Computed values

FeZn2Ga (I4/mmm) / r²SCAN / reflectance at 450 nm 64 % / reflectance at 550 nm 59 % / reflectance at 633 nm 55 % / reflectance at 650 nm 55 %
La2CuAu3Zn4 (P-4m2) / r²SCAN / reflectance at 450 nm 59 % / reflectance at 550 nm 57 % / reflectance at 633 nm 66 % / reflectance at 650 nm 67 %